amorphous In-Zn mixed oxide with a molar In-to-Zn ratio of 1:2, H atom (of a hydroxyl; nearest O at 0.975 and 2.13 Å; its O has Zn at 1.99 Å (which has 4 O), Zn at 2.14 Å (5 O), In at 2.39 Å (6 O)) at interstitial H (charge -1; as a hydroxyl; nearest metals Zn at 2.4 Å, In at 2.5 Å, Zn at 2.6 Å, In at 2.7 Å and Zn at 2.7 Å) by HSE06 on r2SCAN geometries (remark: such values missed their lab check, which had only other elements; a learned potential made the glass; it may ionize in a larger cell; metals trap two of the electrons, and in HSE06 such forms are almost never as stable as charge +1) => C_Q(²H) 0.271 MHz, quadrupolar asymmetry 0.04